RbCuO2 [Cmcm] by HSE06 => formation energy per atom -0.9 eV per atom
TiPtAuCu [I-4m2], (100)-oriented surface, 9.7 Å thick by r²SCAN => electronic density of states near the Fermi level (within about 0.2 eV) 0.713 states/eV per atom